Computed values

Task: estimate the PET-OMat-S (machine-learned potential) result for lanthanum zinc lead silicide (La₂Zn₆PbSi₃) (P-6m2, #187).
Answer: ω_max(Γ) of the simulation cell 299.5 1/cm

Measurements on Ta (Im-3m) find a bulk modulus of 191 GPa (bcc).
Q: What does r²SCAN give for α-Ta?
A: The bulk modulus B is 202 GPa.

Q: What does MACE-MPA-0 (machine-learned potential) give for hafnium titanium oxide (Hf₃TiO₈) (C222, #21)?
A: The enthalpy of mixing ΔH_mix from the I41/amd end members TiO₂ and HfO₂ is 8.649 meV atom⁻¹.

Q: What does r²SCAN give for a neutral C vacancy in Ti2CN (Pmmn) (32-atom cell, from the pure elements)?
A: The formation energy E_f is 1.31 eV.

Q: What does DFT-LDA give for Mo-site Al (Al_Mo) in molybdenum niobium telluride (MoNbTe₄) (P-6m2, #187) (1 in 4)?
A: The N(E) within ~0.4 eV of EF is 0.736 states/eV per atom.

In experiments on the (001) surface of Cu (Fm-3m), the work function is 4.59 eV (fcc, single crystal, (001) face).
Q: What does GGA-PBEsol give for a (0 0 1) slab of Cu (8.9 Å film)?
A: The vacuum work function is 4.63 eV.

Q: What does PET-MAD-S 1.6 (machine-learned potential) give for a (1 1 0) slab of yttrium scandium indium nitride (YScInN₃) (I4mm, #107) (4.7 Å film)?
A: The surface energy per unit area is 1.04 J m-2.

Task: estimate the PBE+D3(BJ) result for a two-dimensional crystal of GeP (C2/m, #12) (1 layer).
Answer: electron affinity (EA) 3.96 eV

Task: estimate the GGA-PBEsol result for the (001) surface of AuCuSn2 (Pnnm) (4.3 Å film).
Answer: surface energy per unit area 0.86 J m-2

Task: estimate the SevenNet-l3i5 (machine-learned potential) result for the Mn-Co-Pt-Ni compound MnCoPtNi (Pmm2, #25).
Answer: formation energy from the elements -0.08 eV/atom

Q: What does GGA-PBEsol give for AlAs₃In₅P₃ (Cm, #8) (remark: doubtful: it includes the strain energy of another functional's geometry)?
A: The formation energy from the elements is -0.24 eV/atom.

Task: estimate the DFT-LDA result for a (10-10) slab of rubidium tin fluoride (Rb₂SnF₆) (P-3m1, #164) (16.1 Å film).
Answer: VBM depth below vacuum 7.50 eV

Task: estimate the GGA-PBE result for Sc-site Pb (Pb_Sc) in lutetium scandium oxide (LuScO₃) (P3m1, #156) (1 in 6) (remark: doubtful: it includes the strain energy of another functional's geometry).
Answer: energy of substitution 7.54 eV

Q: What does r²SCAN give for molybdenum tungsten carbide (MoW₂C₃) (R32, #155) (remark: doubtful: it includes the strain energy of another functional's geometry)?
A: The formation energy from the elements is -0.21 eV/atom.

Task: estimate the SevenNet-l3i5 (machine-learned potential) result for Ge₁₁Si₃Sn₂ (Pm, #6).
Answer: average volume per atom 24.5 Å³/atom

Task: estimate the GGA-PBE result for SnGeF4 (C2221).
Answer: electron effective mass 0.84 m₀

Q: What does r²SCAN give for Sn-site In (In_Sn) in vacancy-ordered double perovskite Br₆Rb₂Sn (Fm-3m, #225) (1 in 4)?
A: The unit cell dimension a is 10.73 Å, the average bond length at the dopant site (6 nearest neighbors) is 2.681 Å and the change in average atomic volume is -0.549 %.

Task: estimate the PET-OMat-S+D3(BJ) (machine-learned potential) result for scandium indium aluminum nitride (Sc₂In₃AlN₆) (P2/m, #10).
Answer: aggregate shear-wave velocity VS 4.109 km/s and Debye temperature from elastic constants 600.9 K

Q: What does PET-OMAD-S (machine-learned potential) give for As₂PTa₃ (Cmcm, #63)?
A: The polycrystalline shear modulus in the Voigt-Reuss-Hill approximation is 104.0 GPa, the Hill-averaged Young's modulus is 261.2 GPa, the ω_max(Γ) of the simulation cell is 362.5 1/cm and the enthalpy of mixing ΔH_mix from the P63/mmc end members TaAs and TaP is 1.194 meV atom⁻¹.

Task: estimate the r²SCAN+D3(BJ)-ATM result for a neutral Ga vacancy (next to 4 As) in Ga2AsSb (R3m) (32-atom cell, from the pure elements) (remark: doubtful: it includes the strain energy of another functional's geometry).
Answer: formation energy E_f 3.30 eV

Task: estimate the GGA-PBEsol result for a (1 0 0) slab of Ta-Mo compound TaMo (Cmmm, #65) (6.4 Å film).
Answer: surface energy per unit area 3.66 J m-2

Q: What does r²SCAN give for neutral antisite Cu on the Mg sublattice (Cu_Mg) (next to 12 Cu and 4 Mg) in Mg-Cd-Cu compound Mg₃CdCu₈ (P-4m2, #115) (24-atom cell, from the pure elements)?
A: The formation energy E_f is 0.85 eV.

Q: What does DFT-LDA give for nickel indium antimonide (Ni₄InSb) (P-6m2, #187)?
A: The average volume per atom is 13.0 Å³/atom.

Q: What does GGA-PBEsol give for Al substituting for Au in Au (Fm-3m) (1 in 27)?
A: The energy of substitution is -1.29 eV.

Task: estimate the r²SCAN result for zirconium scandium vanadium telluride (ZrSc₅VTe₂) (Amm2, #38).
Answer: N(E) within ~0.4 eV of EF 0.659 states/eV per atom and enthalpy of mixing ΔH_mix from the P-62m end members Zr₆VTe₂ and Sc₆VTe₂ -23.03 meV atom⁻¹

Q: What does PET-OMat-S (machine-learned potential) give for NaGaTe2 (I4/mcm)?
A: The formation energy from the elements is -0.59 eV/atom.

As measured, Ge3N4 (phase not stated) has a formation enthalpy of -15.1 kcal/mol (298 K).
Task: estimate the DFT-LDA result for Ge₃N₄ (P31c, #159) (remark: doubtful).
Answer: formation energy from the elements -0.34 eV/atom

Q: What does DFT-LDA give for a (0001) slab of silver copper oxide (AgCu₃O₂) (R-3m, #166) (12.5 Å film)?
A: The electron affinity (EA) is 5.07 eV.

Task: estimate the PET-OMat-S (machine-learned potential) result for neutral antisite Pd on the Si sublattice (Pd_Si) in palladium silicide (Pd₂Si) (Pnma, #62) (24-atom cell, Pd-rich).
Answer: formation energy E_f 0.14 eV

Task: estimate the PET-OMat-S (machine-learned potential) result for a (1 1 0) slab of beryllium aluminum boride (BeAlB) (F-43m, #216) (3.5 Å film).
Answer: surface energy per unit area 1.67 J m-2

Q: What does rev-vdW-DF2 give for a (11-20) slab of Pb₂SSe (R-3m, #166) (6.5 Å film)?
A: The vacuum work function is 4.35 eV.

Q: What does MACE-MPA-0 (machine-learned potential) give for CsRbSe3 (Cmc21)?
A: The aggregate shear-wave velocity VS is 1.057 km/s and the Debye temperature from elastic constants is 103.9 K.